Calculated properties

* amorphous GaZnO_x (Ga/Zn = 1/5), O atom (of a hydroxyl; neighbours Zn at 2.02 Å (which has 4 O), Zn at 2.11 Å (5 O), Zn at 2.12 Å (4 O); H at 0.968 Å; 0.97 Å from the defect) at interstitial H (charge +1; as a hydroxyl; nearest metals Zn at 2.3 Å, Zn at 2.4 Å, Zn at 2.5 Å, Zn at 2.7 Å and Zn at 2.7 Å): HSE06 on r2SCAN geometries (remark: such values missed their lab check; a learned potential made the glass; includes a lasting rearrangement of the glass) quadrupole coupling C_Q of ¹⁷O -6.32 MHz, field-gradient asymmetry η 0.57
* initially bare Ir(100), after adsorbing 27.2 H per nm², reaction 1/2 H2(g) → H(surface), 1.18 nm² cell: r2SCAN+rVV10 (remark: this method missed its lab check) mean reaction energy (from zero up to this coverage) -0.58 eV, mean reaction energy (from 20.4 per nm² up to this coverage) -0.21 eV